{"formula": "orthorhombic (Pca2_1) Hf₀.₅Zr₀.₅O₂(001) ferroelectric capacitor with Mo(110) electrodes at zero bias", "case": "8 cation planes thick, ordered alloy, bcc Mo strained to fit the film, abrupt single-domain model, polarization counted from cubic fluorite, polarized from bottom to top, with one O moved from the film's outermost layer into the electrode at the bottom interface, one per 79 Å², neutral cell, planes counted from the interface that the polarization points away from", "xc": "r2SCAN+rVV10", "remark": "not checked against measurements", "defect-induced band shift relative to the Fermi level in cation plane 2 [eV]": -0.04}